With r2SCAN meta-GGA, we obtain for tin on the carbon site (SnC) in 4H-SiC (2b site, CN = 4 (Si), d_avg = 1.88 Å) (remark: this charge state isn't settled) a nearest-neighbour Sn–Si distance, charge state +3 of 2.32 Å, an off-center distance of the Sn dopant, charge state +3 of 0.06 Å, a nearest-neighbour Sn–Si distance, charge state +2 of 2.30 Å and an off-center distance of the Sn dopant, charge state +2 of 0.05 Å.